Calculated properties

- CH3NHCH2CH2N(CH3)CH3 on Al-terminated Ni2Al3(10-11): RPBE//rev-vdW-DF2 (remark: the same calculation in rev-vdW-DF2 missed its lab check) adsorption energy E_ads (negative = bound) -0.51 eV, formation energy E_f with respect to gaseous CH4, NH3 and H2 5.57 eV
- aqueous-phase oxidation by H2O2 of the Si-H bond in silicon modeled as a Si(SiH3)3-H cluster, no further explicit waters, etchant at 1 mol/L, one-step oxidation: LC-ωPBE-D3(BJ)/SMD//B3LYP-D4 (remark: this method missed its lab check; a closed shell was kept, though an open one is lower; B3LYP-D4 and ωB97M-V disagree, so the saddle may be misplaced) activation free energy at 25 °C (largest rise from the reactants or any earlier minimum) 210.6 kJ/mol, log10 of the reaction rate per bond in 1/s from the Eyring equation at 25 °C with 1 M etchant -24.1
- VN (vanadium mononitride) in P-6m2, vacancy-mediated Pd diffusion, on V's site, paired with a vacancy of V: PBEsol on r2SCAN geometries (remark: the same calculation in r2SCAN missed its lab check; a structure wasn't relaxed in its final electronic state) Ea for diffusion at constant cv 2.43 eV
- a Si vacancy near the interface of SiO2 on relaxed Si0.5Ge0.5(001), 0.8 Å into the Si0.5Ge0.5 from interface 2, at a site bonded to 1 Ge + 2 O + 1 Si: r2SCAN (remark: one site in one model; shallow levels aren't counted; the defect moves or rebonds away from this site) most stable defect charge state with the Fermi energy at the valence-band maximum of Si0.5Ge0.5 -1 e, stable charge state at the CBM of Si0.5Ge0.5 -2 e
- HF2⁻-mediated Ge–Si bond scission in the SiGe model cluster GeH2(SiH3)-SiH3 in water, 2 further explicit waters, etchant at 1 mol/L, direct path with no adduct: LC-ωPBE-D3(BJ)/SMD//B3LYP-D4 (remark: this method missed its lab check; the change with temperature is unreliable; ωB97M-V's barriers for Ge and SiGe are far above those from measured etch rates) log10 of the reaction rate per bond in 1/s from the Eyring equation at 80 °C with 1 M etchant -13.2
- OH-bearing amorphous Al2O3 in reconstructed form, with HCl added at 0.9 per nm², recoil ejection of Cl from the surface, kick along the outward normal to the Cl atom, which has 1 Cl-Al bond to the surface and lies 0.34 Å below the highest atom, 1.11 nm² cell at 0 K: r2SCAN molecular dynamics (remark: not checked against measurements; it probably comes clear as an ion, and the cost of making it neutral is counted; a learned potential made the glass) outward E_kin of Cl after escape (estimate for 6.255 eV recoil) 0.04 eV
- ZnTe (zinc telluride), P–vacancy defect pair (P_{Te}–V_{Te}), in its lowest form at each charge: HSE06 (remark: not checked against measurements) change in defect formation energy at -1.5% volumetric strain under hydrostatic deformation, charge state +1, Fermi level at the VBM 26 meV, change in defect formation energy at +1.5% volumetric strain under hydrostatic deformation, charge state +1, Fermi level at the VBM -32 meV, formation energy relative to the unstrained crystal at -2% biaxial strain in the (001) plane, most stable orientation, defect charge +1, Fermi energy at the valence band edge 59 meV, formation energy relative to the unstrained crystal at +2% biaxial strain in the (001) plane, most stable orientation, defect charge +1, Fermi energy at the valence band edge 22 meV, formation enthalpy change of the defect in charge state +1 with uniaxial loading along [110] to -1% strain, preferred orientation, Fermi energy at the valence-band edge 52 meV, formation enthalpy change of the defect in charge state +1 with uniaxial loading along [110] to +1% strain, preferred orientation, Fermi energy at the valence-band edge 3 meV
- Ir(CH2CHCH) adsorbed on Si-terminated IrSi(011) (axes b < a < c) carrying 15.3 preadsorbed Si per nm², 1.57 nm² cell: RPBE//rev-vdW-DF2 (remark: the same calculation in rev-vdW-DF2 missed its lab check on clean surfaces; the surface itself rearranges; the layer is metastable) ΔEf (vs. Ir(s), CH4(g), H2(g)) 2.31 eV
- near-interface C_Si centre for SiO2 on the polar faces of 4H-SiC, interface model 3, 1.7 Å into the amorphous SiO2 from interface 1, the Si face, (0001), of 4H-SiC against SiO2, at a site bonded to 4 O: TASK (remark: one site in one model; the same calculation in HSE06 missed its lab check) effective correlation energy U_eff at charge state -1 -2.29 eV
- the reaction SiH3CH3* → CH3* + SiH3* on Co/Si-terminated CoSi(100) precovered with 20.5 Co per nm², 1.17 nm² cell: harmonic transition-state theory on rev-vdW-DF2 (remark: this method missed its lab check on clean surfaces' barriers; a pose with a barely broken bond is lower; an adsorbed state may be short-lived; it may split as it lands; the path may rise further; only an estimate, as no saddle converged; further bonds break past the saddle) log10(kf/s⁻¹) at 200 °C 9.7, log10(kf/s⁻¹) at 300 °C 10.1, log10(kf/s⁻¹) at 400 °C 10.4
- HCOOH* → CHOH* + O* on Ir(111) with 2.5 nm⁻² of preadsorbed N,N'-dimethylacetamidinate, 1.61 nm² cell, Me-amd: N,N'-dimethylacetamidinate: optB88-vdW//rev-vdW-DF2 (remark: the same calculation in rev-vdW-DF2 missed its lab check on clean surfaces' barriers) forward activation barrier from the adsorbed reactant 1.04 eV, Ea of the reverse step, with the products adsorbed apart as the reference 0.53 eV
- H loss from Si3H8* to give SiH3SiHSiH3* and H* on the Si-terminated (112) facet of tetragonal-phase MoSi2 already carrying 6.5 Br adatoms per nm², 1.24 nm² cell: r2SCAN+rVV10//rev-vdW-DF2 (remark: the same calculation in rev-vdW-DF2 missed its lab check on clean surfaces' barriers; the surface itself rearranges; the layer has a lower arrangement that the search missed; the layer rearranges into a higher form than its reference, and a lower one may exist) forward activation barrier from the adsorbed reactant 1.20 eV
- borosilicate glass with four B to 15 Si (modelled as Si30B8O72), reaction Si-O + NH3 → Si-NH2 + H-O of one molecule with one Si-O bond, at one 1.61 Å bond picked as typical, with the attacked Si bonded to 4 O, and the leaving O to 2 Si at an angle of 144° to the bond: transition-state theory on r2SCAN+rVV10 (remark: not checked against measurements; the glass is a bond-switching model; no tunnelling or back reaction) log10 of the attempt frequency in s⁻¹ at 900 °C, including the zero-point energy factor 9.9
- Si(111) slab with H atoms on the remaining surface sites, band of the Si-H stretch of SiH bonded to three Si (one mode per cell) beside the reacting site before the step SiH2Cl2(g) → SiH2Cl* + Cl* (at two neighbouring top atoms (bare Si and bare Si)), 1.2 nm² cell: r2SCAN+rVV10 (remark: not checked against measurements) infrared intensity per cell for polarization perpendicular to the surface 14 km/mol
- amorphous In-Ga-Zn oxide (In:Ga:Zn = 1:2:1), Zn atom (with a share of the trapped electrons; neighbours O at 1.95, 1.97 and 2.00 Å; nearest metal In at 2.64 Å; 5.17 Å from the defect) at interstitial H (charge -1; as a hydroxyl; nearest metals In at 2.6 Å, In at 2.6 Å, Ga at 2.7 Å, Ga at 2.8 Å and Ga at 3.0 Å): r2SCAN (remark: not checked against measurements; a learned potential made the glass; metals trap two of the electrons, and in HSE06 such forms are almost never as stable as charge +1; includes a lasting rearrangement of the glass; without the cell's charged background, about 0.2 eV higher per unit of positive charge; with the core hole its sign may differ) initial-state chemical shift of the Zn 1s binding energy from its mean in the defect-free film 0.67 eV, initial-state Zn 1s core-level shift (CLS) from the same atom's binding energy in the pristine structure 0.64 eV
- amorphous gallium-zinc oxide (1:2 Ga:Zn), O atom (bonded to 1 Ga and 2 Zn; 2.77 Å from the defect) at interstitial H (charge -1; as a hydroxyl; nearest metals Ga at 2.5 Å, Zn at 2.6 Å, Ga at 2.7 Å, Zn at 2.7 Å and Zn at 2.7 Å): LAK on r2SCAN geometries (remark: such values missed their lab check; a learned potential made the glass; metals trap two of the electrons, and in HSE06 such forms are almost never as stable as charge +1) ¹⁷O quadrupolar coupling constant C_Q 3.74 MHz
- amorphous gallium-zinc oxide (2:1 Ga:Zn), O atom (neighbours Ga at 1.84 Å (which has 5 O), Ga at 1.89 Å (5 O), Zn at 1.94 Å (5 O)), defect-free, quenched sample 5, 1 eV broadening, energy scale calibrated to ZnO's measured peak: r2SCAN with half a core hole (remark: not checked against measurements; a learned potential made the glass) oxygen K-edge photoabsorption cross section at peak 1 of 3 1.46 Mb, O K-edge XANES peak height (absolute cross section, 2nd of 3 peaks) 0.89 Mb, O K-edge absorption cross section at the 3rd of 3 peaks 0.61 Mb
- reaction Rh(acac)3* → Rh(CH3C(O)CHC(CH2)O)(acac)2* + H* on Rh(211) precovered with 5.6 CO per nm², 1.78 nm² cell, acac: acetylacetonate: RPBE//rev-vdW-DF2 (remark: any barrier to entering the layer is left out) saddle-point energy with respect to the gaseous reactant 2.40 eV
- bare Cu2O(111), C atom (bonded to O and 2 C) of intact adsorbed hexafluoroacetylacetone (enol), coverage 0.81 per nm²: r2SCAN ΔSCF on r2SCAN+rVV10 geometries (remark: its lab check passed, but had no case like this; another termination may be more stable; the surface is metastable, as it has a lower form; includes a rearrangement of the slab; at best metastable, as a reacted form is lower; less sure, as electrons probably drifted into a level that the hole pulls down) BE(C 1s) relative to E_vac of the surface prior to adsorption (single-line experimental calibration) 291.51 eV
- rutile germanium oxide, As–Si defect pair (As_{Ge}–Si_{Ge}), charge 0, spin 1/2, about C2v symmetry, nucleus: As with 6 O at 1.94 to 1.95 Å, part of the defect and with the most spin: PBEsol on HSE06 geometries (remark: this charge is never the stable one) ⁷⁵As NQCC -22.0 MHz, integrated spin magnetization in the atom's Voronoi volume 0.237 electrons
- atomic H adsorbed on Ru(10-15) precovered with 0.6 cymene per nm², 1.69 nm² cell, cymene: p-cymene: optB88-vdW//rev-vdW-DF2 (remark: the same calculation in rev-vdW-DF2 missed its lab check on clean surfaces; the search may have missed a lower arrangement of the layer) ΔEf (vs. H2(g)) -0.68 eV
- amorphous In-Ga-Zn oxide (In:Ga:Zn = 3:2:1), O atom (bonded to 3 Ga; 2.40 Å from the defect) at an O vacancy with one H 2.3 Å away (charge -1; as H on metal; the missing O was bonded to 2 In and 2 Ga; the metals nearest to the vacant site are In at 1.8 Å, Ga at 2.2 Å, In at 2.4 Å, Ga at 2.4 Å and In at 2.8 Å): HSE06 on r2SCAN geometries (remark: such values missed their lab check; a learned potential made the glass; metals trap two of the electrons, and in HSE06 such forms are almost never as stable as charge +1) ¹⁷O quadrupolar coupling constant C_Q 5.64 MHz
- initially bare Ge(100), with buckled dimers (p(2×2)), then modified (added Br: 6.3 per nm²), recoil ejection of Br from the surface, kick along the outward normal to the Br atom, which has 1 Br-Ge bond to the surface and is outermost, 1.28 nm² cell at 0 K: r2SCAN molecular dynamics (remark: not checked against measurements) outward E_kin of Br after escape (estimate for 3.941 eV recoil) 0.21 eV, outward E_kin of Br after escape (estimate for 4.702 eV recoil) 1.06 eV
- an O vacancy near the interface of SiO2 on Si0.75Ge0.25(001) strained to Si, 5.7 Å into the amorphous SiO2 from interface 1, total charge 0, reaction: Si-Si + NH3 → Si-NH2 + H-Si: HSE06 (remark: one path at one site in one model; an end point may not be fully relaxed; may include a change elsewhere in the stack; the path dips below its start; not checked against measurements) formation energy of the initial state from the neutral site and gas-phase NH3 -0.16 eV
- baddeleyite (zirconium oxide), Ge-on-Zr substitution (Ge_{Zr}), neutral, 1e20 defects/cm³, 300 K, relaxation-time approximation: PBEsol (partly with r2SCAN force constants) + T-matrix and Boltzmann transport (remark: the same calculation in r2SCAN missed its lab check; the host's anharmonic force constants fit less well than usual) frequency below which phonons carry 50% of the heat 2.7 THz, Λph at 50% cumulative κph 27 nm
- isolated Sn adatom on single-layer hexagonal BN: transition-state theory on r2SCAN+rVV10 (remark: this method missed its lab check on barriers) single-path hopping rate in the most favorable direction at 25 °C 9.8e+08 s⁻¹, single-path hopping rate in the most favorable direction at 100 °C 4.9e+09 s⁻¹, single-path hopping rate in the most favorable direction at 250 °C 3e+10 s⁻¹, single-path hopping rate in the most favorable direction at 400 °C 8.4e+10 s⁻¹
- HfO2 in Pca21, N on O's site next to Zr on Hf's site, charge 0, spin 1/2, on the O site with 3 Hf at a mean 2.10 Å, about C1 symmetry, nucleus: Zr with 6 O at 2.04 to 2.24 Å and 1 N at 2.19 Å, part of the defect, 2.19 Å from the atom with the most spin: HSE06 (remark: the electron may be partly the host's own; the isotropic part lacks core polarization) ⁹¹Zr dipolar hyperfine term T (A∥ = a_iso + 2T) -0.77 MHz
- the sublimation Mg2(hmds)2(C4H9)2(s) → Mg2(hmds)2(C4H9)2(g) (C4H9 has SMILES [CH2-]CCC), molecular crystal, space group C2/c, 2 formula units per primitive cell: r2SCAN+rVV10//rev-vdW-DF2 (remark: the same calculation in rev-vdW-DF2 missed its lab check on differences between like compounds) ΔE_sub (static, no vibrations) 151.5 kJ/mol, estimated sublimation enthalpy ΔH_sub at 298 K (static ΔE_sub − 2RT) 146.5 kJ/mol
- amorphous In-Ga-Zn-O (In:Ga:Zn = 4:1:1), O atom (neighbours In at 2.13 Å (which has 6 O), In at 2.27 Å (6 O), In at 2.28 Å (6 O), In at 2.35 Å (6 O)), defect-free, quenched sample 5: HSE06 ΔSCF on r2SCAN geometries (remark: not checked against measurements; a learned potential made the glass) core-electron binding energy shift ΔCEBE of O 1s from the O mean in the defect-free film -0.01 eV
- gas-phase dissociative electron attachment e⁻ + AsH(NEt2)2 → AsH(NEt2)⁻ + NEt2: ωB97M-V//ωB97X-D3(BJ) (remark: not checked against measurements) minimum energy thermochemically required for the reaction at 0 K 1.27 eV
- monoclinic gallia, Te-on-O substitution (Te_{O}), charge +2, on the O site with 3 Ga at 1.84 to 1.94 Å, atom: Ga with 5 O at 1.91 to 2.15 Å and 1 Te at 2.53 Å, 2.5 Å from the defect: PBEsol ΔSCF on r2SCAN geometries (remark: such values missed their lab check, which had only other elements) gallium 2p core-electron binding energy minus its value at the same site in the defect-free lattice 0.51 eV, Ga 2p XPS chemical shift vs. the mean of all gallium sites in the defect-free crystal 0.45 eV
- β-Si3N4(0001) with NH2 and NH coverages of 6.0 and 6.0 nm⁻², band of the Si-N stretch of NH2 bonded to Hf and Si (2 modes per cell) at the reacting site after the step N-HfCl(NH2)2* + NH3 → N-Hf(NH2)3* + HCl (earlier: HfCl4 binds at N-H and loses Cl as HCl, then NH3 replaces the grafted group's Cl with NH2, releasing HCl (twice)), 1.5 nm² cell: r2SCAN+rVV10 (remark: the product may have lower forms) avg. bond length (stretching bonds) 1.766 Å, Cartesian interatomic force constant along the bond 15.8 eV/Å²